r2SCAN+rVV10 predicts that the band of the rock of SiH3 bonded to Ge (mixed with the rock of SiH3 bonded to Si; 2 modes per cell) at the reacting site after the step Si2H6(g) → SiH3* + SiH3* (at two bonded surface atoms (bare Si and bare Ge)) on otherwise H-terminated Si(110) (simulation cell of 1.3 nm²) (remark: the product may have lower forms) has a relative contribution of the named vibration to the band of 68 %.

r2SCAN+rVV10 predicts that the band of the rock of CH3 bonded to C (mixed with the rock of CH2 bonded to C and O; the 3rd highest in wavenumber of 3 such; one mode per cell) at the reacting site after the step O-H* + SiMe3(OEt) → O-SiMe2(OEt)* + CH4 on α-cristobalite SiO2(101) with 4.9 single silanols per nm² (1.6 nm² cell) (remark: the product may have lower forms) has a relative contribution of the named vibration to the band of 36 %.

r2SCAN+rVV10 gives the band of the skeletal bend at CH bonded to two C and two Mo (the lower in wavenumber of 2 such; 2 modes per cell) at the reacting site before the step C5H5* → C5H4* + H* (earlier: Cp is adsorbed alone) on clean (110) surface of molybdenum (simulation cell of 1.1 nm²) a relative contribution of the named vibration to the band of 68 %.

r2SCAN+rVV10 predicts that the band of the skeletal bend at N bonded to two C, Hf and Si (mixed with the skeletal bend at Si bonded to two C, N and O; Hf-O stretch of O bonded to Hf and Si; one mode per cell) at the reacting site after the step O-H* + SiMe2(NMe2)2 → O-SiMe2(NMe2)* + HNMe2 on (-111) facet of monoclinic HfO$_2$ hydroxylated to 2.3 terminal and 2.3 bridging OH sites per nm² (simulation cell of 1.3 nm²) (remark: the product may have lower forms) has a relative contribution of the named vibration to the band of 32 %.

r2SCAN+rVV10 predicts that the band of the twist of NH2 bonded to Hf and Si (mixed with the rock of NH2 bonded to Hf and Si; one mode per cell) at the reacting site before the step N-Hf(NH2)(NEtMe)2* + NH3 → N-Hf(NH2)2(NEtMe)* + HNEtMe (earlier: Hf(NEtMe)4 binds at N-H and loses NEtMe as HNEtMe, then NH3 replaces the grafted group's NEtMe with NH2, releasing HNEtMe) on β-Si3N4(0001) with 6.0 NH2 and 6.0 NH per nm² (1.5 nm² cell) has a relative contribution of the named vibration to the band of 61 %.

r2SCAN+rVV10 predicts that the band of the skeletal bend at CH bonded to two C and Ru (mixed with the bend of CH bonded to two C and Ru; skeletal bend at Ru bonded to two C and 9 Ru; the higher in wavenumber of 2 such; one mode per cell) at the reacting site after the step C5H5* → C5H4* + H* (earlier: Cp is adsorbed alone) on clean (0001) surface of ruthenium (simulation cell of 1.0 nm²) (remark: the product may have lower forms) has a relative contribution of the named vibration to the band of 55 %.